Calculated properties

r2SCAN meta-GGA predicts that the (100) facet of ε-Ag3Sn (space group #59) (t_film = 4.8 Å) has a D(E) averaged from about 0.2 eV below to about 0.2 eV above EF of 0.434 states/eV per atom. r2SCAN meta-GGA predicts that rhombohedral MgAu2PbSn2 (space group #160) has an E_f of -0.25 eV atom⁻¹. r2SCAN meta-GGA predicts that RuCoPd2Si8 (space group R-3m) has an E_f of -0.28 eV atom⁻¹. BLYP predicts that trigonal AuAlTe2 (space group #156) (remark: doubtful: it includes the strain energy of another functional's geometry) has an E_f of -0.29 eV atom⁻¹.